According to revPBE+D3(BJ), Al2B3As2P3 (Cm) (remark: doubtful: it includes the strain energy of another functional's geometry) has an energy of mixing from Al2B3P5 and Al2B3As5 in the Cm structure of 16.13 meV/atom.